First-principles data

HSE06 run on ZrSbF7 [Cmme] finished: theoretical least direct gap = 5.08 eV
r²SCAN+rVV10 run on PtO2(NO2)(NO3) [P21/c] finished: formation energy = -0.3 eV/atom